Computed values

bilayer of α-In2Se3-type Ga2Se3 (fourfold side up) on α-In2Se3-type Ga2Se3 (fourfold side down) in AbBcA CaBbC stacking, sites lettered from the bottom, anions in capitals
functional: r2SCAN+rVV10
remark: not checked against measurements
VBM vs. upper vacuum level (at 0.32 of Γ→M): -5.059 eV
VBM weight on layer 1 from the bottom: 50 %
VBM weight on layer 2 from the bottom: 50 %
conduction band minimum at M relative to the top vacuum level: -3.782 eV
layer 1 character of the conduction-band minimum (bottom layer = 1): 50 %
layer 2 character of the conduction-band minimum (bottom layer = 1): 50 %

α-In2Se3/α-In2Se3 bilayer (top layer fourfold side up, bottom layer fourfold side down, stacking AbBcA BaCcB), at +4% biaxial strain, sites lettered from the bottom, anions in capitals
functional: optB86b-vdW
remark: not checked against measurements; rough, as the gap is nearly or fully closed
Ev vs. top-surface vacuum level: -5.200 eV
vacuum-aligned CBM (top-side vacuum reference): -5.089 eV

5-layer stack of WSe2 in AbA BcB CbC AcA CbC stacking, sites lettered from the bottom, anions in capitals
functional: HSE06 on r2SCAN+rVV10 geometries
remark: not checked against measurements
Γ-point valence band edge referenced to the upper vacuum level: -5.254 eV
VBM weight on layer 1 from the bottom: 6 %
VBM weight on layer 2 from the bottom: 30 %
VBM weight on layer 3 from the bottom: 40 %
VBM weight on layer 4 from the bottom: 21 %
VBM weight on layer 5 from the bottom: 4 %

monolayer GaSe-type AlS on a polar monolayer of α-In2Se3, 2×2 on √3×√3 cells, rotated by 30°, the polar layer strained to fit, the polar layer's dipole away from GaSe-type AlS, which lies on its sixfold side
functional: optB86b-vdW
remark: not checked against measurements
Ev vs. top-surface vacuum level: -6.227 eV
vacuum-aligned CBM (top-side vacuum reference): -5.609 eV

5-monolayer MoSe2 film with AbA CaC AbA CaC AbA stacking order, sites lettered from the bottom, anions in capitals
functional: HSE06 on r2SCAN+rVV10 geometries
remark: not checked against measurements
Γ-point valence band edge referenced to the upper vacuum level: -5.447 eV
VBM weight on layer 1 from the bottom: 5 %
VBM weight on layer 2 from the bottom: 25 %
VBM weight on layer 3 from the bottom: 40 %
VBM weight on layer 4 from the bottom: 25 %
VBM weight on layer 5 from the bottom: 5 %

Janus MoSSe (S-Mo-Se from bottom to top) on monolayer MoSe2 with AbA CaC stacking, sites lettered from the bottom, anions in capitals, strained to a common lattice
functional: HSE06 on r2SCAN+rVV10 geometries
remark: not checked against measurements
K-point valence band edge referenced to the upper vacuum level: -4.919 eV
VBM weight on layer 1 from the bottom: 100 %
VBM weight on layer 2 from the bottom: 0.00 %
CBM energy at the K point referenced to the top-surface vacuum level: -3.807 eV
layer 1 character of the conduction-band minimum (bottom layer = 1): 0.00 %
layer 2 character of the conduction-band minimum (bottom layer = 1): 100 %

2L MoS2 (3R, AbA/BcB), at -4% biaxial strain, sites lettered from the bottom, anions in capitals
functional: HSE06 on r2SCAN+rVV10 geometries
remark: not checked against measurements
K-point valence band edge referenced to the upper vacuum level: -6.209 eV
VBM weight on layer 1 from the bottom: 0.00 %
VBM weight on layer 2 from the bottom: 100 %
conduction-band minimum (CBM) located 0.54 of the way from Γ to K, measured from the upper-surface vacuum level: -4.102 eV
layer 1 character of the conduction-band minimum (bottom layer = 1): 55 %
layer 2 character of the conduction-band minimum (bottom layer = 1): 45 %

AbA-BcB-CbC-BaB-stacked 4-layer WS2, sites lettered from the bottom, anions in capitals
functional: rev-vdW-DF2
remark: not checked against measurements
Ev vs. top-surface vacuum level: -5.446 eV
vacuum-aligned CBM (top-side vacuum reference): -4.331 eV

vertical heterostructure of anti-aligned WSe2 (bottom, AbA) and MoSe2 (top, BaB) monolayers, sites lettered from the bottom, anions in capitals, strained to a common lattice
functional: rev-vdW-DF2 with spin-orbit coupling
remark: not checked against measurements
K-point valence band edge referenced to the upper vacuum level: -5.132 eV
VBM weight on layer 1 from the bottom: 98 %
VBM weight on layer 2 from the bottom: 2 %
conduction-band minimum (CBM) located 0.53 of the way from Γ to K, measured from the upper-surface vacuum level: -4.130 eV
layer 1 character of the conduction-band minimum (bottom layer = 1): 39 %
layer 2 character of the conduction-band minimum (bottom layer = 1): 61 %

a parallel bilayer of SnS2 on GaSe in AbbA BcA stacking, sites lettered from the bottom, anions in capitals, strained to a common lattice
functional: optB86b-vdW
remark: not checked against measurements
Ev vs. top-surface vacuum level: -6.088 eV
vacuum-aligned CBM (top-side vacuum reference): -5.466 eV

bilayer of WSSe (S-W-Se from the bottom) in AbA BaB stacking, sites lettered from the bottom, anions in capitals
functional: LDA
remark: not checked against measurements
Ev vs. top-surface vacuum level: -4.618 eV
vacuum-aligned CBM (top-side vacuum reference): -3.590 eV

3-layer stack of GaSe in AbbA BaaB AbbA stacking, sites lettered from the bottom, anions in capitals
functional: HSE06 on r2SCAN+rVV10 geometries
remark: not checked against measurements
VBM vs. upper vacuum level (at 0.12 of Γ→M): -5.823 eV
VBM weight on layer 1 from the bottom: 25 %
VBM weight on layer 2 from the bottom: 51 %
VBM weight on layer 3 from the bottom: 25 %
Γ-point CB edge position vs. top vacuum level: -3.570 eV
layer 1 character of the conduction-band minimum (bottom layer = 1): 29 %

MoS2(1L)/Ga2S3(1L) stack (polar Ga2S3, α-In2Se3 prototype), 2×2 on √3×√3 cells, rotated by 30°, the polar layer strained to fit, the polar layer's dipole towards MoS2, which lies on its fourfold side
functional: r2SCAN+rVV10
remark: not checked against measurements
valence band maximum relative to the vacuum above (at 0.50 of the way from Γ to K in the supercell's folded zone): -5.818 eV
VBM weight on layer 1 from the bottom: 100 %
VBM weight on layer 2 from the bottom: 0.00 %
conduction band minimum relative to the vacuum above (at K in the supercell's folded zone): -4.383 eV
layer 1 character of the conduction-band minimum (bottom layer = 1): 0.00 %
layer 2 character of the conduction-band minimum (bottom layer = 1): 100 %

a 6-layer stack of InSe in AbbA BccB AbbA BccB AbbA BccB stacking, sites lettered from the bottom, anions in capitals
functional: rev-vdW-DF2
remark: not checked against measurements
Ev vs. top-surface vacuum level: -5.558 eV
vacuum-aligned CBM (top-side vacuum reference): -5.092 eV

5-layer stack of BN in Ab Bc Ca Bc Ab stacking, sites lettered from the bottom, anions in capitals
functional: rev-vdW-DF2 with spin-orbit coupling
remark: not checked against measurements
K-point valence band edge referenced to the upper vacuum level: -6.038 eV
VBM weight on layer 1 from the bottom: 50 %
VBM weight on layer 2 from the bottom: 0.00 %
VBM weight on layer 3 from the bottom: 0.00 %
VBM weight on layer 4 from the bottom: 0.00 %
VBM weight on layer 5 from the bottom: 50 %

a parallel bilayer of HfSe2 in AbC BcA stacking, sites lettered from the bottom, anions in capitals
functional: optB86b-vdW
remark: not checked against measurements
Ev vs. top-surface vacuum level: -5.580 eV
vacuum-aligned CBM (top-side vacuum reference): -5.222 eV

single-layer WSe2 capped with one H-MoSTe layer (S-Mo-Te, Te outermost) in AbA-BaB stacking order, sites lettered from the bottom, anions in capitals, strained to a common lattice
functional: HSE06 on r2SCAN+rVV10 geometries
remark: not checked against measurements
Γ-point valence band edge referenced to the upper vacuum level: -3.925 eV
VBM weight on layer 1 from the bottom: 69 %
VBM weight on layer 2 from the bottom: 31 %
conduction-band minimum (CBM) located 0.56 of the way from Γ to K, measured from the upper-surface vacuum level: -3.128 eV
layer 1 character of the conduction-band minimum (bottom layer = 1): 1 %
layer 2 character of the conduction-band minimum (bottom layer = 1): 99 %

antiparallel-stacked SnSe2 bilayer in the AbC AcB configuration, at +4% biaxial strain, sites lettered from the bottom, anions in capitals
functional: LDA
remark: not checked against measurements
Ev vs. top-surface vacuum level: -6.018 eV
vacuum-aligned CBM (top-side vacuum reference): -5.627 eV

bilayer of α-In2Se3-type In2S3 (fourfold side down) in AbBcA BaAcB stacking, sites lettered from the bottom, anions in capitals
functional: rev-vdW-DF2 with spin-orbit coupling
remark: not checked against measurements; rough, as the gap is nearly or fully closed; a layer's own planes slip at some shifts, so it may keep its form only by symmetry
VBM vs. upper vacuum level (at 0.29 of Γ→M): -7.188 eV
VBM weight on layer 1 from the bottom: 0.00 %
VBM weight on layer 2 from the bottom: 100 %
Γ-point CB edge position vs. top vacuum level: -7.189 eV
layer 1 character of the conduction-band minimum (bottom layer = 1): 90 %
layer 2 character of the conduction-band minimum (bottom layer = 1): 10 %

0°-aligned H-MoTe2 homobilayer with the top layer's anions over the bottom layer's cations (AbA BcB), at +2% biaxial strain, sites lettered from the bottom, anions in capitals
functional: LDA
remark: not checked against measurements
Ev vs. top-surface vacuum level: -4.912 eV
vacuum-aligned CBM (top-side vacuum reference): -4.231 eV

AbA CaC AbA stacked MoS2/MoS2/WS2 heterostructure with WS2 on top, sites lettered from the bottom, anions in capitals, strained to a common lattice
functional: rev-vdW-DF2
remark: not checked against measurements
Ev vs. top-surface vacuum level: -5.559 eV
vacuum-aligned CBM (top-side vacuum reference): -4.475 eV

antiparallel bilayer of WSi2N4 on MoSi2N4 in AbBcBbA BaAcAaB stacking, sites lettered from the bottom, anions in capitals, strained to a common lattice
functional: LDA
remark: not checked against measurements
Ev vs. top-surface vacuum level: -5.343 eV
vacuum-aligned CBM (top-side vacuum reference): -3.826 eV

parallel bilayer of CdI2-type ZnCl2 on H-MoTe2 in AbA CaB stacking, sites lettered from the bottom, anions in capitals, strained to a common lattice
functional: r2SCAN+rVV10
remark: not checked against measurements
K-point valence band edge referenced to the upper vacuum level: -4.924 eV
VBM weight on layer 1 from the bottom: 100 %
VBM weight on layer 2 from the bottom: 0.00 %
CBM energy at the K point referenced to the top-surface vacuum level: -3.732 eV
layer 1 character of the conduction-band minimum (bottom layer = 1): 100 %
layer 2 character of the conduction-band minimum (bottom layer = 1): 0.00 %

SnS-type GeS monolayer, relaxed from a polar start
functional: r²SCAN
remark: not checked against measurements
Ev vs. top-surface vacuum level: -5.357 eV
vacuum-aligned CBM (top-side vacuum reference): -3.302 eV

3-layer stack of GaS in AbbA CaaC AccA stacking, sites lettered from the bottom, anions in capitals
functional: rev-vdW-DF2 with spin-orbit coupling
remark: not checked against measurements
VB maximum position w.r.t. the vacuum above the slab (at 0.13 of the Γ→K segment): -5.994 eV
VBM weight on layer 1 from the bottom: 26 %
VBM weight on layer 2 from the bottom: 51 %
VBM weight on layer 3 from the bottom: 23 %
Γ-point CB edge position vs. top vacuum level: -4.138 eV
layer 1 character of the conduction-band minimum (bottom layer = 1): 29 %

parallel bilayer of PtS2 on H-MoTe2 in AbA BcA stacking, sites lettered from the bottom, anions in capitals, strained to a common lattice
functional: optB86b-vdW
remark: not checked against measurements
Ev vs. top-surface vacuum level: -5.524 eV
vacuum-aligned CBM (top-side vacuum reference): -4.721 eV

monolayer InSe on a polar monolayer of α-In2Se3, 1×1 on 1×1 cells, the polar layer strained to fit, the polar layer's dipole away from InSe, which lies on its sixfold side
functional: r2SCAN+rVV10
remark: not checked against measurements
VB maximum position w.r.t. the vacuum above the slab (at 0.26 of the Γ→K segment): -6.113 eV
VBM weight on layer 1 from the bottom: 18 %
VBM weight on layer 2 from the bottom: 82 %
Γ-point CB edge position vs. top vacuum level: -5.316 eV
layer 1 character of the conduction-band minimum (bottom layer = 1): 90 %
layer 2 character of the conduction-band minimum (bottom layer = 1): 10 %

an antiparallel bilayer of SnS2 in AbC AcB stacking, at +4% biaxial strain, sites lettered from the bottom, anions in capitals
functional: optB86b-vdW
remark: not checked against measurements
Ev vs. top-surface vacuum level: -6.826 eV
vacuum-aligned CBM (top-side vacuum reference): -5.639 eV

WS2 monolayer on a polar CuGaP2Se6 monolayer, 2×2 on 1×1 cells, the polar layer strained to fit, the polar layer's dipole away from WS2, which lies on its side without the Cu
functional: rev-vdW-DF2 with spin-orbit coupling
remark: not checked against measurements
valence band maximum relative to the vacuum above (at K in the supercell's folded zone): -5.736 eV
VBM weight on layer 1 from the bottom: 0.00 %
VBM weight on layer 2 from the bottom: 100 %
EC(supercell Γ) − E_vac(top): -5.007 eV
layer 1 character of the conduction-band minimum (bottom layer = 1): 95 %
layer 2 character of the conduction-band minimum (bottom layer = 1): 5 %

SnS-type GeSe monolayer, relaxed from a polar start
functional: HSE06 on r2SCAN+rVV10 geometries
remark: not checked against measurements
valence band maximum relative to the vacuum above (at 0.78 of the way from Γ to X): -5.098 eV
conduction-band minimum (CBM) located 0.76 of the way from Γ to Y, measured from the upper-surface vacuum level: -3.220 eV

2D SnS (monolayer, SnS prototype), relaxed from a polar start
functional: GGA-PBEsol
remark: not checked against measurements
Ev vs. top-surface vacuum level: -4.451 eV
vacuum-aligned CBM (top-side vacuum reference): -3.208 eV

a bilayer of WSSe (S-W-Se from the bottom) on WSe2 in AbA CbC stacking, sites lettered from the bottom, anions in capitals, strained to a common lattice
functional: optB86b-vdW
remark: not checked against measurements
Ev vs. top-surface vacuum level: -4.597 eV
vacuum-aligned CBM (top-side vacuum reference): -3.629 eV